DFT results

Crystal & Functional & Remark & Result \\
\hline
amorphous Sn63Ge27Zn10 oxide & r2SCAN+rVV10 & a learned potential made the glass; this method failed its lab check; its conductivities tend to be low & AF thermal conductivity at 100 K 0.419 W/mK; AF thermal conductivity at 150 K 0.552 W/mK; AF thermal conductivity at 200 K 0.642 W/mK; AF thermal conductivity at 250 K 0.705 W/mK; AF thermal conductivity at 400 K 0.803 W/mK; AF thermal conductivity at 500 K 0.834 W/mK \\
non-crystalline C$_{73}$H$_{27}$ (2.521 g/cm3) & r2SCAN+rVV10 & a learned potential made the glass; the glass is under strong stress; this method failed its lab check; its conductivities tend to be low & AF thermal conductivity at 600 K 2.45 W/mK \\
non-crystalline H$_{5}$Si$_{95}$ (2.243 g/cm3) & r2SCAN+rVV10 & a learned potential made the glass; this method failed its lab check; its conductivities tend to be low & AF thermal conductivity at 100 K 0.456 W/mK; AF thermal conductivity at 150 K 0.595 W/mK; AF thermal conductivity at 200 K 0.673 W/mK; AF thermal conductivity at 250 K 0.719 W/mK; AF thermal conductivity at 400 K 0.778 W/mK; AF thermal conductivity at 500 K 0.794 W/mK \\
non-crystalline O$_{66.67}$Ti$_{33.33}$ & r2SCAN+rVV10 & a learned potential made the glass; this method failed its lab check; its conductivities tend to be low & AF thermal conductivity at 600 K 1.47 W/mK \\
non-crystalline Ge$_{31}$Sb$_{11}$S$_{58}$ (at.%) & r2SCAN+rVV10 & a learned potential made the glass; this method failed its lab check; its conductivities tend to be low & AF thermal conductivity at 100 K 0.173 W/mK; AF thermal conductivity at 150 K 0.193 W/mK; AF thermal conductivity at 200 K 0.203 W/mK; AF thermal conductivity at 250 K 0.208 W/mK; AF thermal conductivity at 400 K 0.216 W/mK; AF thermal conductivity at 500 K 0.217 W/mK \\
non-crystalline In$_{2}$O$_{3}$–Ga$_{2}$O$_{3}$–ZnO–SnO$_{2}$ (42.1 mol% In$_{2}$O$_{3}$, 16.7 mol% Ga$_{2}$O$_{3}$, 25.4 mol% ZnO, 15.9 mol% SnO$_{2}$) & r2SCAN+rVV10 & a learned potential made the glass; this method failed its lab check; its conductivities tend to be low & AF thermal conductivity at 100 K 0.455 W/mK; AF thermal conductivity at 150 K 0.596 W/mK; AF thermal conductivity at 200 K 0.693 W/mK; AF thermal conductivity at 250 K 0.759 W/mK; AF thermal conductivity at 400 K 0.858 W/mK; AF thermal conductivity at 500 K 0.888 W/mK \\
non-crystalline Ga$_{19}$As$_{36}$Se$_{45}$ (at.%) & r2SCAN+rVV10 & a learned potential made the glass; this method failed its lab check; its conductivities tend to be low & AF thermal conductivity at 600 K 0.181 W/mK \\
amorphous Si69P17Ca14 oxide & r2SCAN+rVV10 & a learned potential made the glass; this method failed its lab check; its conductivities tend to be low & AF thermal conductivity at 600 K 0.992 W/mK \\
non-crystalline SiO$_{2}$-TeO$_{2}$ (molar ratio 74:26) & r2SCAN+rVV10 & a learned potential made the glass; this method failed its lab check; its conductivities tend to be low & AF thermal conductivity at 100 K 0.387 W/mK; AF thermal conductivity at 150 K 0.520 W/mK; AF thermal conductivity at 200 K 0.611 W/mK; AF thermal conductivity at 250 K 0.676 W/mK; AF thermal conductivity at 400 K 0.794 W/mK; AF thermal conductivity at 500 K 0.836 W/mK \\
non-crystalline Al$_{2}$O$_{3}$–SiO$_{2}$ (85.2 mol% Al$_{2}$O$_{3}$, 14.8 mol% SiO$_{2}$) & r2SCAN+rVV10 & a learned potential made the glass; this method failed its lab check; its conductivities tend to be low & AF thermal conductivity at 600 K 1.93 W/mK \\
non-crystalline Sn$_{14}$Ge$_{32}$S$_{54}$ (at.%) & r2SCAN+rVV10 & a learned potential made the glass; this method failed its lab check; its conductivities tend to be low & AF thermal conductivity at 100 K 0.189 W/mK; AF thermal conductivity at 150 K 0.212 W/mK; AF thermal conductivity at 200 K 0.224 W/mK; AF thermal conductivity at 250 K 0.230 W/mK; AF thermal conductivity at 400 K 0.238 W/mK; AF thermal conductivity at 500 K 0.240 W/mK \\
non-crystalline Ge$_{30}$Te$_{38}$Se$_{32}$ (at.%) & r2SCAN+rVV10 & a learned potential made the glass; this method failed its lab check; its conductivities tend to be low & AF thermal conductivity at 100 K 0.122 W/mK; AF thermal conductivity at 150 K 0.128 W/mK; AF thermal conductivity at 200 K 0.130 W/mK; AF thermal conductivity at 250 K 0.132 W/mK; AF thermal conductivity at 400 K 0.133 W/mK; AF thermal conductivity at 500 K 0.133 W/mK \\